Calculated properties

Task: estimate the DFT (LDA) result for NbWS3Te in P3m1.
Answer: N(E) within ~0.2 eV of EF 0.745 states/eV per atom

Q: What does vdW-DF-cx give for ordered W₀.₅Mo₀.₅Se₃ in Amm2, orthorhombic?
A: The N(E) within ~0.2 eV of EF is 0.458 states/eV per atom.

Task: estimate the DFT (PBEsol) result for LiMgP in P4/nmm, tetragonal.
Answer: frequency of the lowest Γ-point optical mode (negative values denote imaginary frequencies) 160.9 cm^-1

Task: estimate the DFT (PBE) result for InGaTiAs₃ in P3m1, trigonal.
Answer: density ρ 4.852 g/cc, mean nearest-neighbour distance 2.541 Å, unit-cell parameter a 4.154 Å, unit cell dimension c 10.47 Å and Ti-site bond length averaged over the 4 nearest neighbours 2.536 Å

Q: What does DFT (PBE) give for yttrium nickel borocarbide in I4/mmm, tetragonal (at p = 10 GPa)?
A: The relative volume change is -4.758 %.

Task: estimate the MACE-MPA-0 (machine-learned potential) result for Hf2Ge2TeO in P4mm.
Answer: frequency of the lowest Γ-point optical mode (negative values denote imaginary frequencies) -232.5 cm^-1

Q: What does DFT (PBE) give for Fe₃Co₂Ni in P4/mmm, tetragonal (biaxially strained by -0.5% in the (100) plane)?
A: The mean atomic volume is 11.6 Å³/atom.

Task: estimate the HSE06@PBE result for 3R-MoSSe (ε_[112̄0] = -2%, uniaxial).
Answer: computed Eg^dir 2.256 eV